Computed values

* Cs2Rb4O in I4/mmm, (001) surface: r2SCAN meta-GGA E_surf 0.08 J m-2
* Co2Si-type Ni2Ge (101), no spin: r2SCAN meta-GGA E_surf 1.54 J m-2
* BaMgBi2 (105) in No. 139: r2SCAN+rVV10 E_surf 0.58 J m-2
* Li3AuZnAlAs3 in C2221, (011) surface: r2SCAN meta-GGA E_surf 0.55 J m-2
* Cd2TeSe (001) in No. 122: r2SCAN+rVV10 E_surf 0.49 J m-2
* Hg2MoO4 (010) in No. 7: r2SCAN meta-GGA E_surf 0.16 J m-2
* HfSi2 (311) in No. 70: r2SCAN meta-GGA E_surf 1.79 J m-2
* LiLuMo3O8 (0001) in No. 186: r2SCAN+U (remark: may be polar) E_surf 1.67 J m-2
* K2Au3 (001) in No. 71: GGA-PBEsol E_surf 0.24 J m-2
* CuAu2TaTe4 (10-10) in No. 144: r2SCAN meta-GGA (remark: may be polar) E_surf 0.47 J m-2
* Ge4Si5O18 (203) in No. 5: r2SCAN meta-GGA E_surf 1.06 J m-2
* arsenopyrite-type RuAsS (11-1): r2SCAN meta-GGA (remark: may be polar) E_surf 1.42 J m-2
* LuScNi4B4C2 (110) in No. 123, no spin: r2SCAN meta-GGA E_surf 1.97 J m-2
* InAl3As4 in R3m, (11-23) surface: r2SCAN+rVV10 E_surf 0.96 J m-2
* TiMoN2 (10-13) in No. 194: r2SCAN meta-GGA E_surf 1.17 J m-2
* Ca2BiMnTe4 (121) in No. 74: r2SCAN meta-GGA E_surf 0.42 J m-2